Calculated properties

TASK predicts that Sn3S2Se2Te2 (P3m1) has an electronic DOS in a window of about ±0.2 eV centered on the Fermi energy of 0.167 states/eV per atom.
LDA predicts that BaLaTi2S5 (P4/mmm) has a computed E$_{gap}$ of 0.00 eV.
HSE06 predicts that CaReF6 (R-3m) has a density of 5.455 g/cm^3, a ⟨d$_{NN}$⟩ of 2.027 Å, a cell parameter a of 7.071 Å, a lattice parameter c of 7.177 Å and a mean bond length between the Ca site and its 12 nearest neighbours of 2.683 Å.
PBEsol+DMFT gives VReSe3Te (Pm) (-2% biaxial strain in the (001) plane) a max. long-lived d moment (PM state) of 0.149 μB, a largest equal-time local magnetic moment of any d shell of 1.787 μB and a ratio of the quasiparticle effective mass to the band mass of 1.107.
r2SCAN predicts that Ag2O (R-3m) has a cell parameter a of 3.146 Å, a lattice parameter c of 29.96 Å, a density of 8.991 g/cm^3, a ⟨d$_{NN}$⟩ of 2.307 Å, a minimum first-shell coordination distance d$_{min}$ of O of 2.288 Å and a longest O bond length in the first coordination shell of 2.345 Å. As measured, Ag2O (cubic, Pn-3m) has a density of 7.143 g/cm³ (289.8 K).
PBEsol gives SrPb2Te3 (P-3m1) (remark: without LO-TO splitting) an ω$_{max}$(Γ) of 136 cm⁻¹.
PBEsol predicts that Ta5Al (C2/m) has a lowest zone-center optical phonon frequency (negative if imaginary) of 82.62 cm⁻¹.
MACE-MPA-0 (machine-learned potential) predicts that Ir$_{3}$Pb$_{4}$ (R$\bar{3}$m, no. 166) has a formation energy from the elements of 0.22 eV per atom.
r2SCAN+rVV10 gives Ti$_{2}$Ru$_{2}$CoCuAl$_{2}$ (P$\bar{4}$m2, no. 115) (P-4m2 order with 33% unlike pairs) an electronic DOS in a window of about ±0.4 eV centered on the Fermi energy of 0.360 states/eV per atom.
SevenNet-0 (machine-learned potential) gives RuCoO$_{3}$ (R$\bar{3}$, no. 148) a C$_{11}$ of 148.3 GPa, a C$_{12}$ of 144.7 GPa, a C$_{13}$ of 123.4 GPa, a C$_{33}$ of 176.3 GPa and a C$_{44}$ of 38.40 GPa.
PBEsol predicts that Ag$_{2}$B (P6$_{3}$/mmc, no. 194) has a formation energy from the elements of 0.70 eV per atom.
LDA gives α-GeSe (Pnma, no. 62) (-1.5% uniaxial strain along [010]) a directionally averaged hole effective mass (harmonic mean) of 1.042 m_e.
r2SCAN gives ZrPt2Ge3 (I4/mmm) a formation energy from the elements of -0.53 eV per atom.
LDA predicts that VCrP$_{8}$ (C2, no. 5) (on the lattice of TiCrP8) has an electronic DOS in a window of about ±0.2 eV centered on the Fermi energy of 0.369 states/eV per atom, a spin polarisation in the vicinity of the Fermi level of -11.94 % and a largest atomic spin magnetic moment of 0.406 μB.
r2SCAN gives FeZn$_{2}$ (Pnma, no. 62) a computed E$_{gap}$ of 0.00 eV.
HSE06 predicts that TiCoNi2Ge2 (P4mm) (remark: without LO-TO splitting) has an ω$_{max}$(Γ) of 302 cm⁻¹.
MS0 gives GaAlPSb (P2/m, no. 10) a computed E$_{gap}$ of 0.00 eV.
HSE06 gives In$_{4}$Ga$_{2}$AlAs$_{7}$ (C2, no. 5) (+1.6% biaxial strain in the (001) plane, other dimensions held) a ⟨d$_{NN}$⟩ of 2.541 Å, a minimum first-shell coordination distance d$_{min}$ of In of 2.650 Å and a longest In bond length in the first coordination shell of 2.669 Å.
HSE06 predicts that Ca$_{2}$USb$_{2}$O$_{10}$ (C2/m, no. 12) has a formation energy from the elements of -2.31 eV per atom.
PBEsol gives RbPrS$_{2}$ (R$\bar{3}$m, no. 166) (-0.75% biaxial strain in the (0001) plane) an electronic DOS in a window of about ±0.2 eV centered on the Fermi energy of 2.054 states/eV per atom, a ⟨v$_{F}$⟩ of 0.440 10⁵ m/s, a spin polarisation in the vicinity of the Fermi level of 100 %, a largest atomic spin magnetic moment of 1.902 μB, a strain energy per atom of 0.771 meV atom⁻¹ and a mean in-plane stress σ$_{∥}$ (positive = tensile) of -0.637 GPa.
PBEsol predicts that Na$_{2}$InGaSe$_{4}$ (I$\bar{4}$, no. 82) has a cell parameter a of 6.720 Å, a lattice parameter c of 9.913 Å, a density of 4.054 g/cm^3 and a ⟨d$_{NN}$⟩ of 2.549 Å.
PBEsol+D4 gives CsHS (P2$_{1}$/m, no. 11) (on the lattice of CsHSe) an effective mass of electrons of 0.37 m_e.
r2SCAN predicts that La$_{3}$TaS$_{7}$ (Cmcm, no. 63) (+2% biaxial strain in the (001) plane) has a strain energy per atom of 7.778 meV atom⁻¹ and a mean in-plane stress σ$_{∥}$ (positive = tensile) of 2.555 GPa.
PBEsol predicts that Ir$_{7}$Co (Fm$\bar{3}$m, no. 225) has a V/N of 13.6 Å³/atom.
WC gives Sc$_{4}$CP$_{2}$ (I4/mmm, no. 139) a formation energy from the elements of -1.07 eV per atom.
r2SCAN gives HfCuGe (P6$_{3}$/mmc, no. 194) an electronic DOS in a window of about ±0.2 eV centered on the Fermi energy of 0.325 states/eV per atom.
PET-OMat-S (machine-learned potential) predicts that Hf$_{8}$Ru$_{3}$Pt (P4/mmm, no. 123) has a V/N of 18.8 Å³/atom.
LDA+U gives Cs2Li4UO6 (P-3m1) a computed E$_{gap}$ of 3.35 eV.
TASK gives LiYBr4 (P2/m) (remark: doubtful) a directionally averaged hole effective mass (harmonic mean) of 2.214 m_e.
SevenNet-0 (machine-learned potential) gives B6AlPSb6 (Imm2) an isotropic shear modulus μ (Hill approximation) of 35.82 GPa, a VRH-averaged elastic modulus E of 96.63 GPa, a ν$_{H}$ of 0.349, a Vickers hardness predicted by an empirical model of 5.410 GPa, a polycrystalline longitudinal sound velocity of 5.322 km s⁻¹ and a transverse sound velocity v$_{t}$ of the polycrystalline aggregate of 2.565 km s⁻¹.
HSE06 predicts that Mg$_{2}$Pb$_{3}$Se$_{3}$S$_{2}$ (Imm2, no. 44) has a cell parameter a of 4.051 Å, a length of lattice vector b of 5.920 Å, a lattice parameter c of 20.78 Å, a density of 6.472 g/cm^3, a ⟨d$_{NN}$⟩ of 2.773 Å and a minimum first-shell coordination distance d$_{min}$ of Pb of 2.836 Å.
r2SCAN gives Ti$_{5}$MoSi$_{2}$ (P$\bar{4}$m2, no. 115) an electronic DOS in a window of about ±0.2 eV centered on the Fermi energy of 1.264 states/eV per atom.